Relaxed structures from a DFT study of these cases:
- C on N's site with added H near the interface of Si3N4 on the polar faces of GaN
- C on N's site near the interface of Si3N4 on the polar faces of GaN

They can include metastable forms and reference structures, such as a clean host or a free molecule. Learned potentials proposed many of the starting structures, and made any amorphous part.

A periodic cell (CGa75H21N145Si50, charge -1), relaxed in r2SCAN:
292
Lattice="11.4786 0 0 -0.4415 11.4701 0 -0.2932 -0.2245 23.9293" pbc="T T T"
H 7.245 10.335 0.008
N 10.161 1.231 0.442
N 0.032 6.628 0.542
N 9.183 4.404 0.685
N 1.686 0.432 0.83
N 6.992 1.963 0.791
N 3.84 2.714 0.837
N 0.762 3.566 0.836
N 6.135 4.975 0.758
N 3.052 5.775 0.833
N 2.161 8.855 0.816
N 10.538 9.636 0.782
N 4.303 11.096 0.772
N 8.308 7.349 0.914
N 5.263 8.077 0.866
N 7.419 10.411 0.998
Ga 8.734 2.498 1.26
Ga 9.232 10.971 1.324
Ga 0.405 1.677 1.363
Ga 5.694 3.17 1.416
Ga 10.95 4.874 1.424
Ga 4.747 6.26 1.404
Ga 1.789 7.029 1.368
Ga 10.134 7.841 1.354
Ga 0.843 10.182 1.389
Ga 6.529 0.273 1.458
Ga 3.371 0.9 1.46
Ga 2.587 4.092 1.467
Ga 7.843 5.561 1.467
Ga 6.998 8.615 1.535
Ga 3.915 9.336 1.477
N 0.355 1.742 3.335
N 8.795 2.505 3.271
N 10.967 4.833 3.341
N 4.814 6.304 3.347
N 1.699 7.089 3.348
N 10.111 7.846 3.309
N 9.221 10.94 3.296
N 6.531 0.193 3.403
N 3.471 0.949 3.403
N 5.655 3.255 3.369
N 2.57 4.004 3.403
N 7.874 5.55 3.382
N 7.016 8.614 3.423
N 3.901 9.372 3.376
N 0.814 10.125 3.358
Ga 1.682 0.45 3.993
Ga 10.091 1.236 3.995
Ga 7.009 1.99 3.97
Ga 3.9 2.734 4.032
Ga 0.805 3.511 4
Ga 9.208 4.271 3.989
Ga 6.093 5.035 4.027
Ga 3.038 5.81 3.994
Ga -0.045 6.605 4.02
Ga 8.345 7.344 4.021
Ga 2.134 8.866 4.025
Ga 10.532 9.648 3.978
Ga 7.453 10.413 4.012
Ga 5.23 8.082 4.079
Ga 4.339 11.145 4.061
N 7.009 1.977 5.936
N 9.216 4.275 5.938
N 10.526 9.653 5.937
N 1.682 0.463 5.964
N 10.096 1.23 5.958
N 3.896 2.746 5.981
N 0.804 3.508 5.955
N 6.119 5.002 5.964
N 3.01 5.783 5.951
N -0.054 6.582 5.965
N 8.373 7.342 5.958
C 5.227 8.094 5.998
N 2.106 8.89 5.971
N 7.474 10.426 5.959
N 4.327 11.184 6.002
Ga 6.555 0.191 6.592
Ga 3.443 0.97 6.622
Ga 0.377 1.735 6.624
Ga 8.76 2.493 6.585
Ga 5.674 3.235 6.592
Ga 2.573 4.024 6.601
Ga 10.98 4.793 6.588
Ga 7.875 5.562 6.556
Ga 4.792 6.319 6.597
Ga 1.73 7.091 6.587
Ga 10.112 7.878 6.598
Ga 6.985 8.617 6.574
Ga 3.91 9.356 6.608
Ga 0.805 10.154 6.62
Ga 9.215 10.916 6.608
N 8.76 2.498 8.542
N 5.668 3.231 8.549
N 10.993 4.792 8.546
N 7.881 5.567 8.502
N 1.721 7.09 8.538
N 7.019 8.633 8.547
N 6.548 0.192 8.564
N 3.442 0.973 8.584
N 0.389 1.73 8.603
N 2.573 4.017 8.565
N 4.785 6.268 8.574
N 10.117 7.906 8.554
N 3.878 9.371 8.577
N 0.813 10.155 8.599
N 9.218 10.915 8.575
Ga 9.203 4.304 9.123
Ga -0.048 6.604 9.134
Ga 8.339 7.356 9.12
Ga 5.236 8.083 9.107
Ga 10.087 1.23 9.195
Ga 6.993 1.973 9.184
Ga 3.897 2.753 9.215
Ga 0.832 3.516 9.24
Ga 6.128 5.015 9.155
Ga 3.016 5.8 9.199
Ga 2.134 8.863 9.221
Ga 7.446 10.396 9.187
Ga 4.316 11.143 9.174
Ga 1.708 0.446 9.285
Ga 10.545 9.681 9.279
N 8.352 7.373 11.043
N 10.067 1.244 11.14
N 9.2 4.339 11.053
N 6.148 4.982 11.114
N -0.057 6.636 11.06
N 5.248 8.047 11.069
N 4.278 11.1 11.119
N 6.996 1.959 11.16
N 3.897 2.76 11.177
N 0.828 3.528 11.244
N 3.002 5.802 11.152
N 2.141 8.833 11.186
N 7.434 10.396 11.163
N 1.723 0.433 11.28
N 10.557 9.745 11.322
Ga 10.961 4.869 11.648
Ga 6.479 0.153 11.713
Ga 8.774 2.564 11.696
Ga 7.874 5.622 11.714
Ga 4.8 6.254 11.692
Ga 10.095 7.898 11.73
Ga 6.998 8.585 11.692
Ga 3.934 9.28 11.732
Ga 5.672 3.22 11.771
Ga 1.677 7.051 11.816
Ga 3.499 0.969 11.863
Ga 0.352 1.715 11.855
Ga 2.603 4.055 11.921
Ga 9.129 10.999 11.862
Ga 0.93 10.105 12.008
H 0.206 1.528 13.395
N 6.1 -0.021 13.546
H 3.814 1.14 13.456
N 8.945 2.948 13.552
N 10.793 5.199 13.587
N 8.082 5.774 13.636
N 5.011 6.099 13.597
N 9.999 7.819 13.632
N 6.984 8.279 13.591
N 1.403 7.123 13.744
N 4.058 8.674 13.742
N 2.949 4.269 13.8
N 9.022 -0.007 13.939
N 5.577 3.132 13.864
H -0.013 4.534 14
N 1.57 9.812 13.964
H 6.548 3.377 14.092
Si 9.15 4.57 14.081
Si 8.401 7.418 14.145
H 4.265 9.615 14.114
Si 5.495 7.606 14.188
Si 4.557 4.646 14.349
Si -0.217 6.835 14.264
H 0.442 2.656 14.449
Si 2.386 8.332 14.479
H 9.319 10.963 14.484
Si 5.575 1.315 14.556
Si 6.955 11.17 14.617
Si 8.826 1.709 14.71
N 0.55 3.391 15.154
N 7.243 1.369 15.271
Si 2.174 3.897 15.265
Si 0.893 10.59 15.255
N 1.516 0.798 15.506
N 9.203 4.324 15.749
N 10.668 10.636 15.681
N 3.364 2.727 15.847
N 4.648 0.443 15.903
N 10.089 1.83 15.911
N 5.693 7.641 15.903
N 8.469 7.855 15.855
N 6.588 10.167 15.927
N -0.387 6.784 16.016
N 4.708 4.824 16.083
Si 10.611 3.453 16.172
N 2.803 8.034 16.171
Si -0.108 0.798 16.28
Si 3.016 1.166 16.279
H 9.048 5.116 16.359
N 1.952 5.247 16.397
Si 7.037 8.581 16.438
Si 9.805 7.579 16.896
Si 4.376 7.919 16.898
N 1.29 10.023 16.9
Si 5.269 10.856 16.915
Si 4.536 3.332 16.975
H 6.415 2.045 17.051
Si 3.448 5.385 17.199
Si 0.5 5.745 17.152
Si -0.363 10.192 17.302
N 4.249 9.567 17.532
N 11.073 4.201 17.612
Si 2.511 9.158 17.602
N 5.694 2.35 17.712
H 6.813 6.038 17.834
N 2.588 1.343 17.927
N 10.304 8.909 17.942
N -0.146 0.311 18.005
N 9.398 6.428 18.087
N 4.065 6.688 18.099
N 6.855 0.113 18.169
N 3.496 3.993 18.194
N 7.088 8.759 18.151
H 2.041 0.604 18.34
N 0.607 6.739 18.588
H 8.743 2.129 18.65
Si 7.927 5.983 18.793
Si 2.67 2.723 18.934
Si 7.372 10.352 18.878
Si 5.914 1.267 19.146
N 9.643 2.197 19.121
Si 10.062 3.878 19.05
N 8.355 4.417 19.331
N 2.107 8.841 19.337
Si 10.363 0.677 19.423
Si 10.568 6.503 19.372
N 8.979 10.664 19.503
Si 10.111 9.288 19.646
Si 6.504 8.118 19.719
Si 4.279 6.267 19.823
N 4.976 -0.071 19.944
Si 1.606 7.259 19.944
N 1.297 3.02 19.962
N 3.814 2.293 20.115
N 10.928 4.968 20.073
N 5.43 4.893 20.159
N 7.501 6.853 20.245
N 2.567 5.851 20.271
N 9.902 7.762 20.317
N 4.896 7.915 20.271
N 6.64 9.748 20.314
N 6.401 2.465 20.362
Si 7.118 4.028 20.436
N 2.142 0.313 20.506
Si 1.123 4.645 20.614
N -0.027 9.882 20.598
Si 1.72 10.058 20.584
Si 3.776 0.734 20.793
Si 4.896 3.36 20.752
Si 4.781 9.733 20.802
N 10.989 0.929 21.136
Si 1.13 1.592 21.056
H -0.387 10.697 21.113
Si 8.697 7.364 21.47
H 0.166 8.225 21.523
N 0.706 7.36 21.562
N 3.14 9.874 21.672
Si 7.262 10.091 21.915
N 8.364 0.282 22.144
N 7.367 4.292 22.17
N 0.772 4.823 22.32
N 8.21 8.744 22.309
N 4.519 3.631 22.408
N 9.548 6.019 22.359
N 5.531 10.146 22.397
H 7.567 0.815 22.513
N 4.08 0.937 22.466
Si 9.804 1.254 22.509
N 1.677 2.298 22.535
N 10.123 3.029 22.517
H 5.503 6.109 22.554
Si -0.161 6.232 22.657
Si 8.97 4.389 22.841
Si 5.791 4.713 22.945
Si 3.431 2.402 23.049
Si 0.382 3.347 23.047
Si 4.054 10.828 22.96
H 1.914 8.623 23.723
H 10.173 9.396 23.69
H 7.969 7.258 23.832
H 5.003 7.903 23.776

A periodic cell (CGa75H21N145Si50, net moment 1 μB), relaxed in r2SCAN:
292
Lattice="11.4786 0 0 -0.4415 11.4701 0 -0.2932 -0.2245 23.9293" pbc="T T T"
H 7.231 10.354 -0.001
N 10.158 1.236 0.438
N 0.03 6.63 0.542
N 9.184 4.403 0.681
N 1.684 0.437 0.822
N 6.988 1.969 0.783
N 3.837 2.718 0.829
N 0.76 3.567 0.834
N 6.136 4.979 0.75
N 5.262 8.088 0.848
N 2.16 8.861 0.804
N 10.534 9.638 0.772
N 4.302 11.099 0.767
N 8.3 7.351 0.903
N 3.048 5.779 0.986
N 7.414 10.421 0.989
Ga 8.731 2.497 1.257
Ga 10.119 7.849 1.349
Ga 9.227 10.976 1.317
Ga 0.392 1.669 1.362
Ga 5.694 3.169 1.415
Ga 10.941 4.872 1.426
Ga 4.825 6.284 1.4
Ga 1.722 7.085 1.398
Ga 0.831 10.193 1.382
Ga 6.526 0.28 1.455
Ga 3.369 0.892 1.454
Ga 2.556 4.009 1.494
Ga 7.854 5.562 1.463
Ga 7.006 8.63 1.525
Ga 3.913 9.349 1.471
N 0.351 1.743 3.33
N 8.789 2.506 3.266
N 10.961 4.833 3.339
N 4.79 6.31 3.334
N 1.693 7.087 3.347
N 10.105 7.847 3.302
N 0.809 10.125 3.348
N 9.217 10.941 3.288
N 6.526 0.197 3.397
N 3.465 0.952 3.396
N 5.647 3.259 3.363
N 2.563 4.009 3.407
N 7.864 5.552 3.375
N 7.009 8.617 3.412
N 3.893 9.376 3.368
Ga 1.676 0.45 3.994
Ga 10.084 1.236 3.995
Ga 7.006 1.991 3.972
Ga 3.901 2.728 4.04
Ga 0.788 3.507 4.011
Ga 9.198 4.269 3.99
Ga 6.091 5.03 4.027
Ga 3.024 5.81 4.018
Ga -0.064 6.603 4.026
Ga 8.338 7.346 4.02
Ga 2.128 8.878 4.029
Ga 10.525 9.65 3.978
Ga 7.449 10.419 4.009
Ga 5.227 8.104 4.067
Ga 4.335 11.152 4.06
N 7.003 1.976 5.932
N 9.21 4.273 5.933
N 10.521 9.651 5.932
N 1.677 0.461 5.959
N 10.09 1.228 5.953
N 3.891 2.744 5.979
N 0.799 3.505 5.954
N 6.11 5.002 5.956
N 3.004 5.781 5.954
N -0.059 6.58 5.96
N 8.37 7.339 5.951
C 5.221 8.084 5.988
N 2.098 8.886 5.965
N 7.467 10.422 5.953
N 4.322 11.179 5.996
Ga 6.551 0.189 6.594
Ga 3.437 0.965 6.626
Ga 0.371 1.73 6.629
Ga 8.755 2.49 6.588
Ga 5.67 3.233 6.596
Ga 2.566 4.018 6.611
Ga 10.973 4.79 6.593
Ga 7.871 5.56 6.558
Ga 4.788 6.312 6.609
Ga 1.721 7.09 6.596
Ga 10.107 7.878 6.601
Ga 6.987 8.612 6.57
Ga 3.899 9.354 6.604
Ga 0.797 10.154 6.624
Ga 9.209 10.913 6.61
N 8.756 2.495 8.539
N 5.664 3.228 8.547
N 10.989 4.789 8.544
N 7.876 5.563 8.498
N 1.717 7.087 8.537
N 7.011 8.628 8.537
N 6.544 0.189 8.559
N 3.439 0.969 8.581
N 0.385 1.727 8.6
N 2.57 4.013 8.565
N 4.781 6.265 8.573
N 10.112 7.903 8.551
N 3.877 9.365 8.567
N 0.81 10.151 8.595
N 9.214 10.911 8.571
Ga 9.199 4.301 9.126
Ga -0.053 6.601 9.139
Ga 8.334 7.353 9.121
Ga 5.232 8.079 9.115
Ga 10.083 1.226 9.198
Ga 6.99 1.971 9.187
Ga 3.894 2.749 9.22
Ga 0.828 3.512 9.246
Ga 6.126 5.011 9.161
Ga 3.012 5.796 9.205
Ga 2.131 8.86 9.224
Ga 7.442 10.392 9.187
Ga 4.313 11.139 9.175
Ga 1.704 0.442 9.288
Ga 10.542 9.679 9.283
N 8.349 7.371 11.04
N 10.064 1.242 11.139
N 9.198 4.337 11.053
N 6.145 4.979 11.114
N -0.059 6.633 11.06
N 5.247 8.044 11.069
N 4.276 11.095 11.116
N 6.994 1.956 11.158
N 3.895 2.756 11.177
N 0.826 3.525 11.244
N 3.001 5.799 11.152
N 2.141 8.83 11.184
N 7.431 10.393 11.159
N 1.719 0.43 11.277
N 10.554 9.741 11.32
Ga 6.478 0.15 11.713
Ga 8.773 2.562 11.699
Ga 10.959 4.867 11.652
Ga 7.872 5.62 11.717
Ga 4.798 6.251 11.696
Ga 10.093 7.896 11.732
Ga 6.998 8.583 11.695
Ga 3.933 9.277 11.737
Ga 5.67 3.216 11.775
Ga 1.675 7.048 11.818
Ga 3.495 0.964 11.865
Ga 0.349 1.711 11.858
Ga 2.602 4.051 11.925
Ga 9.127 10.997 11.865
Ga 0.928 10.102 12.009
H 0.202 1.524 13.396
N 6.103 -0.021 13.546
H 3.804 1.13 13.454
N 8.947 2.947 13.554
N 10.795 5.196 13.589
N 8.084 5.772 13.637
N 5.013 6.097 13.598
N 10.001 7.817 13.632
N 6.986 8.278 13.592
N 1.405 7.121 13.744
N 4.061 8.673 13.742
N 2.952 4.267 13.802
N 9.026 -0.01 13.936
N 5.58 3.129 13.864
H -0.011 4.532 14.002
N 1.571 9.81 13.962
H 6.552 3.375 14.089
Si 9.152 4.568 14.083
Si 8.403 7.415 14.146
H 4.268 9.614 14.115
Si 5.498 7.604 14.189
Si -0.215 6.833 14.264
Si 4.56 4.643 14.35
H 0.444 2.656 14.453
Si 2.388 8.331 14.478
H 9.323 10.96 14.481
Si 5.583 1.315 14.559
Si 6.959 11.167 14.615
Si 8.83 1.707 14.711
N 0.552 3.391 15.159
N 7.248 1.365 15.273
Si 2.177 3.896 15.267
Si 0.897 10.592 15.252
N 1.521 0.799 15.506
N 10.672 10.636 15.681
N 9.206 4.324 15.753
N 4.653 0.445 15.904
N 10.092 1.83 15.915
N 3.369 2.729 15.852
N 5.697 7.639 15.904
N 8.474 7.852 15.857
N 6.592 10.165 15.927
N -0.381 6.783 16.018
N 4.714 4.823 16.085
Si 10.613 3.453 16.177
N 2.808 8.035 16.172
Si -0.104 0.799 16.278
Si 3.021 1.166 16.279
H 9.048 5.117 16.36
N 1.958 5.246 16.399
Si 7.042 8.579 16.437
Si 9.811 7.579 16.896
Si 4.38 7.92 16.898
N 1.295 10.026 16.899
Si 5.274 10.855 16.913
Si 4.543 3.332 16.977
H 6.421 2.045 17.051
Si 3.455 5.385 17.198
Si 0.507 5.745 17.151
Si -0.358 10.192 17.299
N 4.255 9.568 17.534
N 11.077 4.203 17.619
Si 2.517 9.161 17.598
N 5.702 2.35 17.715
H 6.819 6.034 17.838
N 2.594 1.344 17.929
N 10.312 8.908 17.943
N -0.141 0.31 18.005
N 9.406 6.429 18.092
N 4.07 6.689 18.1
N 6.865 0.111 18.169
N 3.505 3.996 18.199
N 7.094 8.757 18.152
H 2.04 0.607 18.339
H 8.764 2.132 18.628
N 0.615 6.736 18.593
Si 7.935 5.984 18.794
Si 2.673 2.726 18.931
Si 7.381 10.351 18.875
Si 5.928 1.265 19.142
N 9.647 2.197 19.128
Si 10.073 3.877 19.057
N 8.366 4.419 19.339
N 2.114 8.843 19.337
Si 10.367 0.676 19.419
Si 10.575 6.505 19.373
N 8.986 10.662 19.507
Si 10.119 9.289 19.645
Si 6.51 8.118 19.716
Si 4.286 6.272 19.819
N 4.984 -0.068 19.945
Si 1.615 7.263 19.941
N 1.299 3.024 19.964
N 3.805 2.301 20.126
N 10.939 4.971 20.088
N 5.438 4.898 20.169
N 7.507 6.854 20.248
N 2.576 5.856 20.281
N 9.913 7.763 20.322
N 4.903 7.916 20.273
N 6.645 9.748 20.313
N 6.399 2.468 20.365
Si 7.122 4.027 20.431
N 2.147 0.314 20.508
Si 1.139 4.651 20.613
N -0.02 9.882 20.602
Si 1.724 10.059 20.582
Si 4.897 3.365 20.748
Si 3.781 0.738 20.787
Si 4.789 9.733 20.797
N 10.994 0.931 21.137
Si 1.134 1.593 21.05
H -0.381 10.694 21.12
Si 8.701 7.37 21.466
H 0.177 8.233 21.528
N 0.716 7.367 21.571
N 3.145 9.873 21.673
Si 7.269 10.091 21.91
N 8.368 0.285 22.141
N 7.373 4.291 22.17
N 0.801 4.835 22.338
N 8.215 8.744 22.315
N 4.512 3.643 22.411
N 9.554 6.021 22.362
N 5.537 10.144 22.399
H 7.569 0.819 22.504
N 4.088 0.939 22.464
Si 9.809 1.254 22.498
N 1.679 2.3 22.534
N 10.133 3.035 22.517
H 5.505 6.114 22.558
Si -0.161 6.239 22.646
Si 8.976 4.392 22.836
Si 5.802 4.714 22.928
Si 3.431 2.398 23.035
Si 0.383 3.347 23.039
Si 4.059 10.828 22.95
H 1.905 8.628 23.711
H 10.163 9.397 23.681
H 7.964 7.267 23.821
H 5.014 7.928 23.758

A periodic cell (CGa75H21N145Si50, charge +2, net moment 1 μB), relaxed in r2SCAN:
292
Lattice="11.4786 0 0 -0.4415 11.4701 0 -0.2932 -0.2245 23.9293" pbc="T T T"
H 7.234 10.354 -0.001
N 10.17 1.239 0.437
N 0.041 6.639 0.542
N 9.19 4.412 0.685
N 6.99 1.978 0.778
N 3.845 2.729 0.833
N 0.762 3.586 0.839
N 6.14 4.99 0.751
N 5.268 8.097 0.848
N 2.173 8.867 0.791
N 10.538 9.647 0.755
N 4.307 11.107 0.767
N 8.305 7.359 0.901
N 1.685 0.472 1.006
N 3.06 5.786 0.972
N 7.421 10.425 0.988
Ga 8.725 2.515 1.261
Ga 10.12 7.848 1.346
Ga 9.228 10.982 1.319
Ga 0.319 1.759 1.402
Ga 5.713 3.19 1.422
Ga 10.94 4.897 1.432
Ga 4.825 6.292 1.401
Ga 1.739 7.076 1.397
Ga 0.821 10.12 1.388
Ga 6.548 0.288 1.46
Ga 3.473 0.933 1.491
Ga 2.567 4.035 1.5
Ga 7.857 5.572 1.465
Ga 7.012 8.634 1.529
Ga 3.928 9.351 1.474
N 0.358 1.749 3.34
N 8.796 2.512 3.266
N 10.967 4.841 3.342
N 4.796 6.32 3.341
N 1.699 7.099 3.346
N 10.114 7.857 3.297
N 0.819 10.147 3.329
N 9.224 10.948 3.285
N 6.532 0.205 3.398
N 3.469 0.96 3.406
N 5.654 3.266 3.367
N 2.569 4.017 3.412
N 7.87 5.559 3.376
N 7.016 8.624 3.414
N 3.9 9.385 3.368
Ga 1.683 0.462 4.022
Ga 10.077 1.239 4.006
Ga 7.012 1.999 3.98
Ga 0.797 3.528 4.024
Ga 9.203 4.277 3.995
Ga 6.098 5.04 4.034
Ga 3.031 5.821 4.023
Ga -0.058 6.612 4.03
Ga 8.345 7.351 4.022
Ga 2.142 8.88 4.03
Ga 10.522 9.656 3.978
Ga 7.454 10.423 4.013
Ga 3.91 2.749 4.054
Ga 5.237 8.111 4.067
Ga 4.351 11.152 4.071
N 7.009 1.978 5.936
N 9.215 4.275 5.936
N 10.53 9.655 5.926
N 1.683 0.463 5.966
N 10.097 1.23 5.955
N 3.896 2.746 5.986
N 0.804 3.507 5.96
N 6.115 5.005 5.962
N 3.009 5.784 5.959
N -0.053 6.583 5.962
N 8.377 7.341 5.951
C 5.225 8.084 5.993
N 2.1 8.89 5.961
N 7.473 10.423 5.953
N 4.328 11.18 5.999
Ga 6.559 0.191 6.6
Ga 3.445 0.968 6.636
Ga 0.373 1.734 6.638
Ga 8.761 2.494 6.593
Ga 5.678 3.235 6.604
Ga 2.571 4.021 6.619
Ga 10.976 4.794 6.598
Ga 7.878 5.561 6.562
Ga 4.792 6.31 6.618
Ga 1.724 7.09 6.6
Ga 10.113 7.879 6.602
Ga 6.998 8.612 6.57
Ga 3.899 9.356 6.607
Ga 0.8 10.154 6.632
Ga 9.216 10.914 6.612
N 8.762 2.492 8.542
N 10.994 4.788 8.548
N 7.88 5.561 8.502
N 1.724 7.084 8.543
N 7.015 8.625 8.536
N 6.549 0.186 8.562
N 3.444 0.965 8.587
N 0.39 1.724 8.605
N 5.669 3.226 8.555
N 2.575 4.01 8.575
N 4.785 6.262 8.583
N 10.117 7.902 8.551
N 3.881 9.361 8.567
N 0.816 10.149 8.598
N 9.22 10.909 8.57
Ga 9.204 4.298 9.128
Ga -0.05 6.6 9.14
Ga 8.34 7.351 9.121
Ga 5.238 8.077 9.118
Ga 10.087 1.223 9.201
Ga 6.998 1.966 9.187
Ga 3.901 2.743 9.218
Ga 0.828 3.509 9.244
Ga 6.133 5.009 9.163
Ga 3.016 5.793 9.208
Ga 2.135 8.857 9.225
Ga 7.449 10.389 9.185
Ga 4.32 11.135 9.177
Ga 1.707 0.439 9.292
Ga 10.545 9.676 9.283
N 8.353 7.367 11.042
N 10.071 1.238 11.143
N 9.202 4.332 11.055
N 6.151 4.975 11.124
N -0.054 6.628 11.063
N 5.251 8.037 11.075
N 4.283 11.087 11.119
N 7.001 1.949 11.161
N 3.905 2.744 11.187
N 3.008 5.787 11.173
N 2.147 8.822 11.188
N 7.439 10.387 11.158
N 1.721 0.423 11.281
N 0.831 3.521 11.252
N 10.559 9.735 11.319
Ga 6.487 0.141 11.708
Ga 8.78 2.557 11.7
Ga 10.959 4.864 11.652
Ga 7.882 5.617 11.717
Ga 4.81 6.247 11.694
Ga 10.096 7.892 11.73
Ga 7.004 8.58 11.693
Ga 3.938 9.272 11.736
Ga 5.684 3.208 11.762
Ga 1.675 7.046 11.816
Ga 3.498 0.944 11.87
Ga 0.352 1.703 11.863
Ga 2.612 4.029 11.882
Ga 9.135 10.991 11.862
Ga 0.927 10.093 12.003
H 0.21 1.546 13.406
N 6.125 -0.027 13.545
H 3.789 1.117 13.452
N 8.941 2.944 13.558
N 10.786 5.193 13.589
N 8.074 5.769 13.643
N 5.002 6.095 13.612
N 10.006 7.81 13.633
N 6.988 8.276 13.593
N 4.063 8.666 13.747
N 3.003 4.244 13.845
N 1.426 7.079 13.755
N 9.047 -0.019 13.934
N 5.604 3.122 13.89
H -0.024 4.525 13.997
N 1.562 9.778 13.964
H 6.59 3.353 14.077
Si 9.145 4.565 14.089
H 4.264 9.609 14.117
Si 8.407 7.413 14.15
Si 5.501 7.617 14.198
Si -0.217 6.822 14.268
Si 4.648 4.638 14.393
H 0.464 2.676 14.456
Si 2.396 8.316 14.488
H 9.347 10.953 14.477
Si 5.638 1.304 14.562
Si 6.985 11.148 14.613
Si 8.851 1.697 14.708
N 0.553 3.414 15.164
Si 0.902 10.581 15.25
N 7.275 1.35 15.282
Si 2.146 3.944 15.329
N 1.536 0.795 15.489
N 10.681 10.639 15.681
N 9.203 4.327 15.761
N 4.668 0.479 15.893
N 10.11 1.835 15.911
N 3.341 2.777 15.857
N 5.704 7.637 15.91
N 8.48 7.851 15.86
N 6.599 10.161 15.929
N -0.375 6.784 16.021
N 4.754 4.828 16.114
Si 3.034 1.168 16.25
Si 10.608 3.461 16.187
N 2.818 8.03 16.181
Si -0.093 0.798 16.274
H 9.042 5.123 16.364
N 1.973 5.28 16.422
Si 7.05 8.576 16.445
Si 9.815 7.582 16.901
Si 4.392 7.933 16.906
N 1.302 10.028 16.897
Si 5.289 10.866 16.913
Si 4.577 3.346 16.999
H 6.443 2.05 17.064
Si 3.477 5.404 17.22
Si 0.503 5.762 17.168
Si -0.35 10.193 17.3
N 4.258 9.585 17.525
N 11.092 4.208 17.624
Si 2.523 9.167 17.602
N 5.715 2.348 17.721
H 6.829 6.036 17.845
N 2.605 1.365 17.903
N 10.319 8.911 17.945
N -0.121 0.316 18.004
N 9.417 6.431 18.099
N 4.092 6.701 18.115
N 6.871 0.114 18.172
N 3.51 3.992 18.192
N 7.098 8.757 18.158
H 1.983 0.649 18.257
H 8.765 2.14 18.644
N 0.621 6.746 18.602
Si 7.946 5.987 18.801
Si 2.685 2.721 18.939
Si 7.389 10.352 18.877
N 9.66 2.201 19.125
Si 10.081 3.882 19.064
Si 5.937 1.261 19.158
N 8.378 4.422 19.347
N 2.129 8.845 19.338
Si 10.374 0.678 19.412
Si 10.583 6.509 19.384
N 8.995 10.666 19.503
Si 10.127 9.29 19.646
Si 6.522 8.121 19.725
Si 4.301 6.282 19.838
Si 1.626 7.267 19.945
N 4.996 -0.072 19.955
N 1.325 3.023 19.987
N 3.832 2.293 20.114
N 10.955 4.972 20.093
N 5.444 4.897 20.169
N 2.587 5.856 20.278
N 7.516 6.856 20.256
N 9.922 7.767 20.329
N 4.914 7.922 20.286
N 6.657 9.752 20.319
N 6.414 2.469 20.372
Si 7.135 4.03 20.437
N 2.155 0.319 20.496
Si 1.153 4.657 20.618
N -0.01 9.883 20.602
Si 1.734 10.061 20.574
Si 3.788 0.733 20.787
Si 4.911 3.363 20.751
Si 4.801 9.732 20.803
N 10.997 0.931 21.136
Si 1.135 1.585 21.052
H -0.373 10.696 21.114
Si 8.712 7.374 21.473
H 0.186 8.229 21.53
N 0.73 7.365 21.574
N 3.151 9.881 21.677
Si 7.282 10.094 21.915
N 8.373 0.291 22.146
N 7.375 4.3 22.175
N 0.817 4.826 22.343
N 8.232 8.752 22.323
N 4.513 3.645 22.41
N 9.566 6.022 22.366
N 5.548 10.146 22.406
H 7.571 0.827 22.501
N 4.081 0.939 22.469
Si 9.808 1.263 22.486
N 10.133 3.039 22.52
N 1.661 2.25 22.574
H 5.498 6.121 22.555
Si -0.147 6.236 22.646
Si 8.978 4.401 22.84
Si 5.803 4.725 22.929
Si 4.073 10.83 22.947
Si 3.444 2.404 23.039
Si 0.376 3.347 23.042
H 1.923 8.616 23.697
H 10.146 9.391 23.665
H 7.964 7.277 23.819
H 5.021 7.933 23.758
